Formula & Space group & Case & Method & Result \\
\hline
LiZrGe & P4/nmm & - & r2SCAN meta-GGA & relative energy of the half-Heusler form 285 meV per atom \\
NbCoB2 & Pnma & - & DFT (PBEsol) & density 7.68 g/cm³; energy above competing phases 13 meV/atom; states at Fermi level 0.42 per eV per atom \\
Ag$_3$SbTe$_3$ & Pnma & - & r2SCAN+rVV10 & net magnetic moment 0.00 μB per atom \\
Ca$_4$AsCl$_5$ & Cmmm & - & HSE06 hybrid DFT & theoretical least direct gap 2.84 eV \\
FeV$_2$B$_2$ & P4/mbm & - & r2SCAN meta-GGA & volume 9.4 Å³ per atom \\
UBaSi$_2$O$_8$ & Cmcm & - & r2SCAN meta-GGA & theoretical band gap 2.73 eV \\
PdY$_3$ & Pnma & - & r2SCAN meta-GGA & largest atomic moment 0.07 μB; magnetisation 0.07 T; size of the spin polarisation at Fermi level 7 % \\
CoNb$_2$B$_2$ & P4/mbm & - & r2SCAN meta-GGA & volume 11.3 Å³ per atom \\
(11$\bar{2}$0) HP-bismuth oxide surface & - & - & r2SCAN+rVV10 & surface energy 0.70 J/m² \\
Pd$_4$Mn & I4/m & double counting: fixed, kelvin: 600 & r2SCAN+DMFT at 600 K with a fixed double counting & magnetic ions' share of the states at the poorer edge of the gap by DMFT, taken as 0 if there is no gap or a wide band sets it 0.00 % \\
La2InN & Cmcm & - & r2SCAN meta-GGA & density 6.91 g/cm³; energy above competing phases 45 meV/atom; cohesive energy 4.83 eV/atom; states at Fermi level 0.56 per eV per atom \\
(1 1 0) K$_2$P$_2$S$_6$ surface & Immm & - & r2SCAN+rVV10 & ionization potential 5.46 eV \\
CrAlFeO$_4$ & Imma & - & r2SCAN meta-GGA & density 4.72 g/cm³; energy above competing phases 26 meV/atom; cohesive energy 5.73 eV/atom \\
Li$_2$B$_2$O$_8$H$_4$ & P2$_1$/c & - & r2SCAN+rVV10 & formation energy -1.62 eV per atom \\
(10$\bar{1}$1) Rh$_3$Mg$_2$Si surface & R$\bar{3}$m & - & r2SCAN meta-GGA & work function 3.45 eV \\
GaCr$_3$N & P$\bar{4}$m2 & - & r2SCAN meta-GGA & formation energy -0.35 eV per atom \\